Calculated properties

Crystal  Symmetry  System  Method  Remark  Defect formation enthalpy ΔH_f [eV]
HfSeH2  R3m, #160  neutral missing hydrogen atom (site 1 of 2), 32-atom supercell, referenced to the pure elements  PET-OMat-S (machine-learned potential)  -  0.57
NbW3Se5Te3  P3m1, #156  neutral lithium interstitial, 36-atom supercell, referenced to the pure elements  vdW-DF  doubtful: it includes the strain energy of another functional's geometry  -0.29
CsPbIrH6  P3m1, #156  neutral missing cesium atom, 72-atom supercell, referenced to the pure elements  DFT (PBEsol)  -  2.71
Sr2CaAu2  P4/mbm, #127  neutral strontium-on-calcium antisite defect, 40-atom supercell, referenced to the pure elements  MACE-MPA-0 (machine-learned potential)  -  0.12